First-principles data

KNaBeGeCl6 (R3), -1% biaxial strain in the (0001) plane by TASK => computed band-gap energy 5.75 eV
monoclinic Sn₂SrRb₂S₄ (C2/m), biaxial ε∥ = +2%, (001) plane by r²SCAN (remark: doubtful) => mh* (harmonic average over directions) 0.617 m0
tetragonal TlLi₂AsS₄ (I-42m) by LDA => V/N 20.6 Å³/atom
AlGaNAs (Pmm2), Pmm2 order with 22% unlike pairs by HSEsol (remark: doubtful: it includes the strain energy of another functional's geometry) => energy relative to the Pmm2 ordering with 44% unlike pairs 1.716 meV atom⁻¹
monoclinic Bi₂Zn₂InTl (Cm) by PBEsol => average DOS within approximately ±0.4 eV of the Fermi level 0.417 states/eV per atom
triclinic C₄H₂₀Al₄Cl₂P₂O₆ (P-1) by MGGAC => computed band-gap energy 2.91 eV
trigonal Mo₄W₃Nb₂ (P-3m1) by HSE06 => V/N 16.0 Å³/atom
tetragonal In₂ZnNb₃ (P4/mmm), at 9 GPa by r²SCAN (remark: doubtful) => average DOS within approximately ±0.2 eV of the Fermi level 0.370 states/eV per atom
rhombohedral Si₄CSn₃ (R3m) by PBEsol => formation energy from the elements 0.57 eV per atom
tetragonal ordered Cs₀.₅Rb₀.₅F₂ (P4/mmm) by HSE06 (remark: doubtful: it includes the strain energy of another functional's geometry) => E − E(Cmmm ordering) -0.863 meV atom⁻¹
Mn2Fe3Ni3 (R-3m) by PBEsol (remark: doubtful) => average DOS within approximately ±0.2 eV of the Fermi level 1.220 states/eV per atom, spin polarization P close to the Fermi level -2.15 %, largest local spin magnetic moment μ_spin 2.258 μ_B
hexagonal CdZnCe (P6₃/mmc) by PBEsol => formation energy from the elements -0.21 eV per atom